{"formula": "tetragonal CeCoSb₂", "sg": "P4/nmm", "case": "(110) in-plane biaxial strain of +1.6%", "xc": "DFT-PBEsol", "density of states within about 0.2 eV of the Fermi energy [states/eV per atom]": 1.077, "spin polarization ratio near the Fermi energy [%]": -14.94, "largest local magnetic moment (spin contribution) [μ_B]": 1.023, "strain energy [meV per atom]": 5.667, "average of the two in-plane principal stresses (tension taken as positive) [GPa]": 2.625}